Ru(0001) slab with H adatoms in threefold fcc sites at full monolayer coverage, surface Ru atom (bonded to 3 H and 9 Ru, and to N of the adsorbate; 0.2 Å above the adsorbate-free surface's top heavy atom) beside intact adsorbed (3-aminopropyl)triethoxysilane, coverage 0.63 per nm² by r2SCAN+rVV10 (remark: at best metastable, as a reacted form is lower) => shortest bond length Ru-H 1.89 Å, longest bond length Ru-H 1.96 Å, shortest bond length Ru-Ru 2.71 Å, longest bond length Ru-Ru 2.73 Å, bond length Ru-N (to the adsorbate) 2.33 Å